First-principles data

| Formula | Space group | System | Method | Remark | Surface formation energy [J m-2] |
|---|---|---|---|---|---|
| CdZn2SSe2 | I-4m2 | (100) surface, 10.0 Å film | HSE06 | - | 0.35 |
| ZrNbSn | I4/mmm, tetragonal | (100) surface, film thickness 8.0 Å | MACE-MPA-0 (machine-learned potential) | - | 1.65 |
| Ag2Cu7 | I4/mmm | (110) surface, 5.8 Å film | r2SCAN | - | 1.44 |
| PtCu4 | I4/mmm | (110) surface, 7.7 Å film | HSE06 | doubtful: it includes the strain energy of another functional's geometry | 1.56 |